First-principles data

TiZrTa₂Si₂ in #107 | PET-OMAD-S (machine-learned potential) | elastic tensor component C44 71.16 GPa | Poisson's ratio (Voigt–Reuss–Hill average) 0.359
MgRhPdGa in F-43m | optB88-vdW | N(E) within ~0.2 eV of EF 0.466 states/eV per atom | ⟨vF⟩ 5.049 10⁵ m/s
W₂CuAl₅ in #123 | DFT (r2SCAN) | atomic volume 14 Å³/atom
Rb2BiSbO4 in C2 | MACE-MPA-0 (machine-learned potential) | isotropic shear modulus μ (Hill approximation) 13.01 GPa | E_Hill 32.46 GPa | highest phonon frequency at q = 0 for the cell used in the calculation 565.7 1/cm | excess enthalpy over a mechanical mixture of C2/c RbSbO₂ and C2/c RbBiO₂ 0.487 meV/atom | Poisson's ratio (Voigt–Reuss–Hill average) 0.248 | longitudinal acoustic velocity (polycrystalline average) 2.731 km s⁻¹
RbNaCdSe2 in I-4m2 | hybrid DFT (HSE06) | theoretical direct gap Eg,dir 2.047 eV
ScZnIn₂ in #123 | DFT (LDA) | N(E) within ~0.2 eV of EF 0.341 states/eV per atom | ⟨vF⟩ 7.621 10⁵ m/s
MoN in #194, +1.5% strain along [0001], no Poisson relaxation | DFT (r2SCAN) | bulk resistivity at room temperature 20 μΩ cm
Ca₂OBrI in #12 | DFT-PBEsol (remark: without LO-TO splitting) | highest-frequency Γ mode without LO–TO splitting 509 1/cm
ScPtGa in P-62m | DFT (r2SCAN) | lattice parameter along the a axis 7.210 Å | unit-cell parameter c 3.448 Å | D_calc 9.940 g/cm3 | nearest-neighbor distance averaged over all atoms 2.680 Å
HgZn₂S₃ in #160 | AM05+U | me* 0.13 m0
SrAg2Al3 in P6/mmm | MS-PBEl | theoretical bandgap energy 0.0 eV
SbAsTeSe₂ in #8 | r²SCAN+D3(BJ) | lattice parameter along the a axis 14.19 Å | unit cell dimension b 3.978 Å | unit-cell parameter c 9.957 Å | D_calc 5.744 g/cm3 | nearest-neighbor distance averaged over all atoms 2.622 Å | interaxial angle β in the conventional cell 97.13 °
In₃Al₂P₂Bi₃ in #160 | DFT-PBEsol | formation energy 0.0 eV atom⁻¹
TiSiC₂ in #186 | DFT (LDA) (remark: doubtful: it includes the strain energy of another functional's geometry) | formation energy -0.1 eV atom⁻¹
Mo2WAl in P4/mmm | DFT-PBEsol | atomic volume 15 Å³/atom
InGa₃As₃N in #6, [001] axis strained uniaxially by +3.6% | DFT (r2SCAN) | maximum first-shell bond length around nitrogen 1.988 Å | avg. transverse strain εT -0.807 %